Simulation summary

r2SCAN+rVV10 predicts that amorphous Zr₀.₅₃Ba₀.₄₇O₀.₉₃₁N₀.₃₉₉ (remark: a learned potential made the glass) has a harmonic c_V at 100 K of 0.182 kJ/(kg K), a harmonic c_V at 150 K of 0.250 kJ/(kg K), a harmonic c_V at 200 K of 0.298 kJ/(kg K), a harmonic c_V at 250 K of 0.332 kJ/(kg K), a harmonic c_V at 300 K of 0.356 kJ/(kg K) and a harmonic c_V at 400 K of 0.385 kJ/(kg K).
r2SCAN+rVV10 predicts that amorphous Si76Sr24 oxide (remark: a learned potential made the glass) has a harmonic c_V at 100 K of 0.255 kJ/(kg K), a harmonic c_V at 150 K of 0.376 kJ/(kg K), a harmonic c_V at 200 K of 0.474 kJ/(kg K), a harmonic c_V at 250 K of 0.554 kJ/(kg K), a harmonic c_V at 300 K of 0.621 kJ/(kg K) and a harmonic c_V at 400 K of 0.721 kJ/(kg K).
r2SCAN+rVV10 gives amorphous Si₀.₈₉B₀.₀₆Ca₀.₀₅O₀.₄₅₉N₀.₉₇₄ (remark: a learned potential made the glass) a harmonic c_V at 500 K of 0.962 kJ/(kg K) and a harmonic c_V at 600 K of 1.03 kJ/(kg K).
r2SCAN+rVV10 gives amorphous 34.2Nb₂O₅-65.8TiO₂ (mol%) (remark: a learned potential made the glass) a harmonic c_V at 500 K of 0.667 kJ/(kg K) and a harmonic c_V at 600 K of 0.692 kJ/(kg K).
r2SCAN+rVV10 predicts that amorphous 74In₂O₃·26Ga₂O₃ (remark: a learned potential made the glass) has a harmonic c_V at 500 K of 0.444 kJ/(kg K) and a harmonic c_V at 600 K of 0.457 kJ/(kg K).
r²SCAN gives amorphous Co₈₉P₁₁ (remark: a learned potential made the glass; some cells are partly ordered) a harmonic c_V at 100 K of 0.238 kJ/(kg K), a harmonic c_V at 150 K of 0.323 kJ/(kg K), a harmonic c_V at 200 K of 0.368 kJ/(kg K), a harmonic c_V at 250 K of 0.393 kJ/(kg K), a harmonic c_V at 300 K of 0.408 kJ/(kg K) and a harmonic c_V at 400 K of 0.424 kJ/(kg K).
r2SCAN+rVV10 predicts that amorphous Hf88Ti12 oxide (remark: a learned potential made the glass) has a harmonic c_V at 100 K of 0.120 kJ/(kg K), a harmonic c_V at 150 K of 0.180 kJ/(kg K), a harmonic c_V at 200 K of 0.227 kJ/(kg K), a harmonic c_V at 250 K of 0.263 kJ/(kg K), a harmonic c_V at 300 K of 0.289 kJ/(kg K) and a harmonic c_V at 400 K of 0.323 kJ/(kg K).
r2SCAN+rVV10 predicts that amorphous Sn₅Ge₂₆As₁₉Te₅₀ (remark: a learned potential made the glass) has a harmonic c_V at 500 K of 0.239 kJ/(kg K) and a harmonic c_V at 600 K of 0.240 kJ/(kg K).
r2SCAN+rVV10 predicts that amorphous Sb₄₆Se₅₄ (remark: a learned potential made the glass) has a harmonic c_V at 100 K of 0.197 kJ/(kg K), a harmonic c_V at 150 K of 0.224 kJ/(kg K), a harmonic c_V at 200 K of 0.236 kJ/(kg K), a harmonic c_V at 250 K of 0.241 kJ/(kg K), a harmonic c_V at 300 K of 0.245 kJ/(kg K) and a harmonic c_V at 400 K of 0.248 kJ/(kg K).
r2SCAN+rVV10 predicts that amorphous Y39Ta36Ti25 oxide (remark: a learned potential made the glass) has a harmonic c_V at 100 K of 0.161 kJ/(kg K), a harmonic c_V at 150 K of 0.243 kJ/(kg K), a harmonic c_V at 200 K of 0.307 kJ/(kg K), a harmonic c_V at 250 K of 0.354 kJ/(kg K), a harmonic c_V at 300 K of 0.389 kJ/(kg K) and a harmonic c_V at 400 K of 0.435 kJ/(kg K).
r2SCAN+rVV10 gives amorphous Ge26Te67Se7 (remark: a learned potential made the glass) a harmonic c_V at 100 K of 0.179 kJ/(kg K), a harmonic c_V at 150 K of 0.202 kJ/(kg K), a harmonic c_V at 200 K of 0.212 kJ/(kg K), a harmonic c_V at 250 K of 0.217 kJ/(kg K), a harmonic c_V at 300 K of 0.220 kJ/(kg K) and a harmonic c_V at 400 K of 0.223 kJ/(kg K).
r2SCAN+rVV10 predicts that amorphous Si₀.₇₁La₀.₁₈B₀.₁₁O₁.₁₉₃N₀.₄₄₁ (remark: a learned potential made the glass) has a harmonic c_V at 500 K of 0.732 kJ/(kg K) and a harmonic c_V at 600 K of 0.779 kJ/(kg K).
r2SCAN+rVV10 predicts that amorphous 37Al₂O₃-43.8HfO₂-19.2ZrO₂ (mol%) (remark: a learned potential made the glass) has a harmonic c_V at 100 K of 0.150 kJ/(kg K), a harmonic c_V at 150 K of 0.241 kJ/(kg K), a harmonic c_V at 200 K of 0.318 kJ/(kg K), a harmonic c_V at 250 K of 0.379 kJ/(kg K), a harmonic c_V at 300 K of 0.425 kJ/(kg K) and a harmonic c_V at 400 K of 0.487 kJ/(kg K).
r2SCAN+rVV10 gives amorphous As₂₃Te₇₇ (remark: a learned potential made the glass) a harmonic c_V at 100 K of 0.177 kJ/(kg K), a harmonic c_V at 150 K of 0.196 kJ/(kg K), a harmonic c_V at 200 K of 0.204 kJ/(kg K), a harmonic c_V at 250 K of 0.208 kJ/(kg K), a harmonic c_V at 300 K of 0.210 kJ/(kg K) and a harmonic c_V at 400 K of 0.213 kJ/(kg K).
r2SCAN+rVV10 gives amorphous 29.9Al₂O₃-39ZrO₂-19.5SiO₂-11.7HfO₂ (mol%) (remark: a learned potential made the glass) a harmonic c_V at 500 K of 0.664 kJ/(kg K) and a harmonic c_V at 600 K of 0.695 kJ/(kg K).
r2SCAN+rVV10 predicts that amorphous Sb36Te38Se26 (remark: a learned potential made the glass) has a harmonic c_V at 500 K of 0.219 kJ/(kg K) and a harmonic c_V at 600 K of 0.220 kJ/(kg K).
r²SCAN gives amorphous Ta₃₆Si₁₄N₅₀ (remark: a learned potential made the glass) a harmonic c_V at 500 K of 0.289 kJ/(kg K) and a harmonic c_V at 600 K of 0.299 kJ/(kg K).
r2SCAN+rVV10 gives amorphous Hf₀.₅La₀.₃₉Si₀.₁₁O₁.₁₈₂N₀.₄₁₅ (remark: a learned potential made the glass) a harmonic c_V at 500 K of 0.339 kJ/(kg K) and a harmonic c_V at 600 K of 0.350 kJ/(kg K).
r2SCAN+rVV10 gives amorphous Al₀.₆₅Si₀.₃₅O₁.₁₁₇N₀.₃₇₂ (remark: a learned potential made the glass) a harmonic c_V at 500 K of 0.994 kJ/(kg K) and a harmonic c_V at 600 K of 1.05 kJ/(kg K).
r²SCAN predicts that amorphous Ta₇₆Ti₂₄ (remark: a learned potential made the glass; some cells are partly ordered) has a harmonic c_V at 500 K of 0.165 kJ/(kg K) and a harmonic c_V at 600 K of 0.166 kJ/(kg K).
r2SCAN+rVV10 predicts that amorphous Si57Y27Zr16 oxide (remark: a learned potential made the glass) has a harmonic c_V at 500 K of 0.702 kJ/(kg K) and a harmonic c_V at 600 K of 0.738 kJ/(kg K).
r2SCAN+rVV10 predicts that amorphous Zr₀.₅₄Y₀.₄₆O₁.₆₄N₀.₀₈₆ (remark: a learned potential made the glass) has a harmonic c_V at 500 K of 0.524 kJ/(kg K) and a harmonic c_V at 600 K of 0.539 kJ/(kg K).
r2SCAN+rVV10 gives amorphous Si₅₄N₄₆ (ρ = 2.782 g/cm³) (remark: a learned potential made the glass) a harmonic c_V at 500 K of 0.934 kJ/(kg K) and a harmonic c_V at 600 K of 0.991 kJ/(kg K).
r2SCAN+rVV10 gives amorphous 95Al₂O₃·5Ta₂O₅ (remark: a learned potential made the glass) a harmonic c_V at 500 K of 0.890 kJ/(kg K) and a harmonic c_V at 600 K of 0.938 kJ/(kg K).
r2SCAN+rVV10 gives amorphous La58Hf42 oxide (remark: a learned potential made the glass) a harmonic c_V at 500 K of 0.341 kJ/(kg K) and a harmonic c_V at 600 K of 0.349 kJ/(kg K).
r2SCAN+rVV10 predicts that amorphous Hf57La23Sr11Si9 oxide (remark: a learned potential made the glass) has a harmonic c_V at 100 K of 0.140 kJ/(kg K), a harmonic c_V at 150 K of 0.201 kJ/(kg K), a harmonic c_V at 200 K of 0.247 kJ/(kg K), a harmonic c_V at 250 K of 0.281 kJ/(kg K), a harmonic c_V at 300 K of 0.306 kJ/(kg K) and a harmonic c_V at 400 K of 0.338 kJ/(kg K).
r2SCAN+rVV10 gives amorphous B52Si48 oxide (remark: a learned potential made the glass) a harmonic c_V at 500 K of 1.08 kJ/(kg K) and a harmonic c_V at 600 K of 1.16 kJ/(kg K).
r²SCAN predicts that amorphous Co₆₂Cr₂₀Si₁₈ (remark: a learned potential made the glass; some cells are partly ordered) has a harmonic c_V at 500 K of 0.462 kJ/(kg K) and a harmonic c_V at 600 K of 0.467 kJ/(kg K).
r2SCAN+rVV10 gives amorphous 83.2HfO₂·11.6ZrO₂·5.3Lu₂O₃ (remark: a learned potential made the glass) a harmonic c_V at 100 K of 0.120 kJ/(kg K), a harmonic c_V at 150 K of 0.177 kJ/(kg K), a harmonic c_V at 200 K of 0.223 kJ/(kg K), a harmonic c_V at 250 K of 0.256 kJ/(kg K), a harmonic c_V at 300 K of 0.281 kJ/(kg K) and a harmonic c_V at 400 K of 0.312 kJ/(kg K).
r2SCAN+rVV10 gives amorphous Al₀.₇₄Y₀.₁₆B₀.₁O₀.₆₁₄N₀.₅₉ (remark: a learned potential made the glass) a harmonic c_V at 100 K of 0.202 kJ/(kg K), a harmonic c_V at 150 K of 0.346 kJ/(kg K), a harmonic c_V at 200 K of 0.474 kJ/(kg K), a harmonic c_V at 250 K of 0.580 kJ/(kg K), a harmonic c_V at 300 K of 0.663 kJ/(kg K) and a harmonic c_V at 400 K of 0.780 kJ/(kg K).
r²SCAN predicts that amorphous Fe56B26Cr18 (remark: a learned potential made the glass) has a harmonic c_V at 100 K of 0.230 kJ/(kg K), a harmonic c_V at 150 K of 0.337 kJ/(kg K), a harmonic c_V at 200 K of 0.405 kJ/(kg K), a harmonic c_V at 250 K of 0.450 kJ/(kg K), a harmonic c_V at 300 K of 0.480 kJ/(kg K) and a harmonic c_V at 400 K of 0.516 kJ/(kg K).
r²SCAN gives amorphous W₇₀N₃₀ (remark: a learned potential made the glass) a harmonic c_V at 500 K of 0.175 kJ/(kg K) and a harmonic c_V at 600 K of 0.179 kJ/(kg K).